## TMS-functionalized α-cristobalite SiO2(101) with 2.4 O-TMS and 2.4 OH per nm², surface O atom (bonded to H and Si, and to Hf of the adsorbate; 3.3 Å below the adsorbate-free surface's top heavy atom) beside intact adsorbed HfF4, adsorbed at a surface density of 0.61 × 10¹⁴ per cm²
PBEsol ΔSCF on r2SCAN+rVV10 geometries results
remark: its lab check passed, but had no case like this; one of several forms of this termination
oxygen 1s ionisation energy referred to the adsorbate-free surface's vacuum level after calibration against a single measured line: 538.94 eV
O 1s relative binding energy (substrate line set to zero): 1.72 eV